DFT results

Formula & Space group & System & Method & Remark & Result & measured \\
\hline
Y₂Pd₂CdHgGe₄ & C222 & - & optPBE-vdW & - & D(E) averaged from about 0.4 eV below to about 0.4 eV above E_F 0.307 states/eV per atom & - \\
Cu₂NiPbO₄ & P2/m & - & TM & not the ground state; doubtful: it includes the strain energy of another functional's geometry & formation energy per atom -0.69 eV per atom & - \\
K2CdThTe2S2 & P2/m & - & EV93 & - & directional harmonic mean hole mass ⟨1/m_h*⟩⁻¹ 0.506 m0 & - \\
CsRbCaCl₄ & I4mm & -2.4% biaxial strain in the (001) plane & DFT-LDA & - & E_strain 7.705 meV atom⁻¹; average in-plane stress (tensile positive) -1.757 GPa & - \\
In4Ga3N2As5 & R3m & - & GGA-PBEsol & without LO-TO splitting & ω_max(Γ) 512 cm-1 & - \\
NiAl₂ & Fm3̄m & - & HSE06 hybrid DFT & - & D(E) averaged from about 0.2 eV below to about 0.2 eV above E_F 0.343 states/eV per atom; Fermi velocity averaged over the Fermi surface 11.35 10⁵ m/s & - \\
zinc-blende CdSe & F-43m & -3% uniaxial strain along [111] & MN15 & - & calculated minimum direct energy gap 2.399 eV & unstrained CdSe (sphalerite, F-43m): band gap = 1.7 eV (300 K, direct) \\
ScHf₂Rh₃ & P4/mmm & - & DFT-LDA & - & D(E) averaged from about 0.2 eV below to about 0.2 eV above E_F 0.727 states/eV per atom & - \\
Pd₃Ag₂AuO₆ & P2/m & - & r2SCAN meta-GGA & - & volume 13.7 Å³ per atom & - \\
Pb₂ZnI₆ & P3̄1m & - & rev-vdW-DF2 & - & volume 41.4 Å³ per atom & - \\
Ba₂InSi₃ & Cm & - & PET-OMat-S (machine-learned potential) & - & volume 28.9 Å³ per atom & - \\
Mg4ZnAl & I422 & - & PET-OMAD-S (machine-learned potential) & - & minimum optical phonon frequency ω_min at the Γ point (imaginary modes negative) 108.5 cm-1 & - \\
HfAgCu & I4mm & - & HSE06 hybrid DFT & - & polycrystalline shear modulus in the Voigt-Reuss-Hill approximation 35.35 GPa; Young's modulus (Voigt–Reuss–Hill average) 97.11 GPa; single-crystal elastic constant C11 144.1 GPa; single-crystal elastic constant C12 137.0 GPa; single-crystal elastic constant C13 98.92 GPa; single-crystal elastic constant C33 195.7 GPa & - \\
ScSb₃Se₄Te₂ & Pm & - & r2SCAN+D3(BJ) & - & minimum optical phonon frequency ω_min at the Γ point (imaginary modes negative) 48.21 cm-1 & - \\
HfTiN & P4/nmm & - & GGA-PBEsol & - & D(E) averaged from about 0.2 eV below to about 0.2 eV above E_F 0.523 states/eV per atom; polycrystalline shear modulus in the Voigt-Reuss-Hill approximation 118.4 GPa; Young's modulus (Voigt–Reuss–Hill average) 296.6 GPa; single-crystal elastic constant C11 350.6 GPa; single-crystal elastic constant C12 160.1 GPa; single-crystal elastic constant C13 125.6 GPa & - \\
Na4BaSr3As4 & P-43m & - & GGA-PBEsol & - & refractive index difference n_e − n_o 0.000 & - \\
AlAsO₄ & Cmmm & - & mBJ & - & directional harmonic mean hole mass ⟨1/m_h*⟩⁻¹ 1.528 m0 & - \\
Zn₄AuCu & P4/mmm & - & vdW-DF2 & - & D(E) averaged from about 0.2 eV below to about 0.2 eV above E_F 0.265 states/eV per atom & - \\
InGa₂AlP₄ & I4̄ & - & r2SCAN+D4 & - & low-frequency dielectric constant 11.1 & - \\
InGa5TlSb7 & R3m & - & PET-OMat-S+D3(BJ) (machine-learned potential) & - & formation energy per atom -0.01 eV per atom & - \\
GaBAs₂ & R3m & +0.5% biaxial strain in the (10-10) plane & r2SCAN meta-GGA & - & calculated minimum direct energy gap 0.553 eV & - \\
Mg₂V₂O₇ & C2/m & -1.5% biaxial strain in the (100) plane, other dimensions held & HSE06 hybrid DFT & - & calculated minimum direct energy gap 4.287 eV & - \\
La2PtRhP2 & P-6m2 & - & rMS-RPBEl & - & formation energy per atom -1.33 eV per atom & - \\
Hf₂VIn & P4/mmm & - & r2SCAN meta-GGA & - & basal-plane resistivity scaling figure of merit (ρ_0λ) 9.898 10⁻¹⁶ Ω m²; ρλ figure of merit for c-axis transport 23.73 10⁻¹⁶ Ω m² & - \\